Crystal & Space group & Case & Method & Remark & Result \\
\hline
ScZr2Zn5 intermetallic & I4/mmm & (100)-oriented surface, film thickness 4.4 Å & DFT (PBEsol) & - & mean density of states in a window of roughly ±0.2 eV centred on EF 0.982 states/eV per atom \\
LaRu2Ge2 & I4/mmm & (100) surface, 6.4 Å film & HSE06 hybrid DFT & - & mean density of states in a window of roughly ±0.2 eV centred on EF 0.480 states/eV per atom \\
Sc4Rh2Ga intermetallic & R-3m & (0001)-oriented surface, film thickness 21.8 Å & vdW-DF3-opt1 & - & mean density of states in a window of roughly ±0.2 eV centred on EF 0.633 states/eV per atom \\
Ti2ZrMoC4 (titanium zirconium molybdenum carbide) & R3m & (11-20)-oriented surface, film thickness 7.8 Å & r2SCAN+D3(BJ) & - & mean density of states in a window of roughly ±0.2 eV centred on EF 0.338 states/eV per atom \\
PdHg intermetallic & P2_13 & - & WC & - & mean density of states in a window of roughly ±0.2 eV centred on EF 0.408 states/eV per atom \\
Ti2SnN & P63/mmc & (11-20) surface, 6.3 Å film & DFT-LDA & - & mean density of states in a window of roughly ±0.2 eV centred on EF 0.529 states/eV per atom \\
TiAl5 & C2/m & (100) surface, 11.7 Å film & v2-sregTM & - & mean density of states in a window of roughly ±0.2 eV centred on EF 0.705 states/eV per atom \\
TiPtAu & I4mm & (110) surface, 4.7 Å film & TASK & - & mean density of states in a window of roughly ±0.2 eV centred on EF 0.681 states/eV per atom \\
SrYGa4 & I-4m2 & (100) surface, 8.4 Å film & mBEEF & - & mean density of states in a window of roughly ±0.2 eV centred on EF 0.542 states/eV per atom \\
B2CRh2Y & I4/mmm & (100)-oriented surface, film thickness 7.5 Å & SCAN+rVV10 & - & mean density of states in a window of roughly ±0.2 eV centred on EF 0.298 states/eV per atom \\
CaPdNiP2 (calcium palladium nickel phosphide) & I-4m2 & (100)-oriented surface, film thickness 8.0 Å & r2SCAN meta-GGA & - & mean density of states in a window of roughly ±0.2 eV centred on EF 0.405 states/eV per atom \\
LaRuCo2 & R3m & (11-20) surface, 4.1 Å film & DFT (PBEsol) & - & mean density of states in a window of roughly ±0.2 eV centred on EF 1.400 states/eV per atom; electron spin polarization in an energy window around EF -39.18 %; largest on-site spin moment 1.636 μB \\
MoRu2Al intermetallic & P4/mmm & (110)-oriented surface, film thickness 8.4 Å & r2SCAN+SOC & - & mean density of states in a window of roughly ±0.2 eV centred on EF 0.741 states/eV per atom \\
Au3Ag3Al2 intermetallic & P-62m & (10-10)-oriented surface, film thickness 12.5 Å & MS-PBEl & - & mean density of states in a window of roughly ±0.2 eV centred on EF 0.285 states/eV per atom \\
Ca3Pt4Ga2 intermetallic & C2/m & - & r2SCAN+SOC & doubtful & mean density of states in a window of roughly ±0.2 eV centred on EF 0.432 states/eV per atom \\
MgLaAu2Zn2 intermetallic & P-3m1 & (11-20)-oriented surface, film thickness 8.9 Å & r2SCAN meta-GGA & - & mean density of states in a window of roughly ±0.2 eV centred on EF 0.543 states/eV per atom \\
PdBr3 (palladium bromide) & C2/m & - & optB88-vdW & - & mean density of states in a window of roughly ±0.2 eV centred on EF 1.171 states/eV per atom \\
Ca2Pd2Ga & C2/c & (100) surface, 9.5 Å film & rev-vdW-DF2 & - & mean density of states in a window of roughly ±0.2 eV centred on EF 0.492 states/eV per atom \\
Hf3IrAl3Si2 (hafnium iridium aluminum silicide) & P-62m & - & r2SCAN meta-GGA & - & mean density of states in a window of roughly ±0.2 eV centred on EF 0.548 states/eV per atom \\
MnCu3Al6 intermetallic & P3m1 & - & HSE12s & - & mean density of states in a window of roughly ±0.2 eV centred on EF 0.244 states/eV per atom; electron spin polarization in an energy window around EF -9.17 %; largest on-site spin moment 3.666 μB \\
BrClTh & P2_1/m & two-dimensional structure, 2 monolayers & DFT-LDA & - & mean density of states in a window of roughly ±0.2 eV centred on EF 0.488 states/eV per atom \\
TaPd2Cu & I4/mmm & (100) surface, 5.8 Å film & HSE06 hybrid DFT & - & mean density of states in a window of roughly ±0.2 eV centred on EF 0.648 states/eV per atom \\
Ta2NbAl2 intermetallic & P4/mbm & - & HSE06 hybrid DFT & - & mean density of states in a window of roughly ±0.2 eV centred on EF 0.249 states/eV per atom \\
La5Ag4Al intermetallic & P4/mmm & (110)-oriented surface, film thickness 10.6 Å & HISS & - & mean density of states in a window of roughly ±0.2 eV centred on EF 0.746 states/eV per atom \\